DFT results

CH$_3$CH(CH$_3$)OH* → CH$_3$C(CH$_3$)OH* + H* on Ir(111) already carrying 7.8 × 10¹⁴ CO/cm² (1.03 nm² surface supercell) was studied in RPBE//rev-vdW-DF2 (remark: the layer rearranges into a higher form than its reference, and a lower one may exist; the barrier may be too high, as the path starts above the reactants' lowest state; the barrier may be too low, as DFT didn't follow the whole path; the reactant is unbound in this method, so this means little), where its energy barrier for the surface reaction from the adsorbed initial state equals 0.80 eV.

the decomposition of MoBr$_4$* to MoBr$_3$* + Br* over silicon-terminated Mo$_3$Si(110) with preadsorbed iodine (5.9 atoms/nm²) (1.35 nm² surface supercell) was studied in optB88-vdW//rev-vdW-DF2 (remark: the same calculation in rev-vdW-DF2 missed its lab check on clean surfaces' barriers; an adsorbed state may be short-lived), where its energy barrier for the surface reaction from the adsorbed initial state equals 0.57 eV.

SiH$_3$Br* → SiH$_3$* + Br* on Si-terminated ZrSi$_2$(021) (c < a < b) was studied in optB88-vdW//rev-vdW-DF2 (remark: the same calculation in rev-vdW-DF2 missed its lab check), where its energy barrier for the surface reaction from the adsorbed initial state equals 0.17 eV and its saddle-point energy with respect to the gaseous reactant equals -0.37 eV.

the reaction HCOOH* → HCO* + OH* on Rh(211) precovered with 1.7 hfac per nm² (1.78 nm² cell, hfac: hexafluoroacetylacetonate) was studied in r2SCAN+rVV10//rev-vdW-DF2 (remark: the same calculation in rev-vdW-DF2 missed its lab check on clean surfaces' barriers; the layer has a lower arrangement that the search missed; the search may have missed a lower arrangement of the layer; the slab's lower magnetic state isn't used), where its energy barrier for the surface reaction from the adsorbed initial state equals 0.79 eV and its activation barrier for the back reaction starting from separately adsorbed products equals 1.30 eV.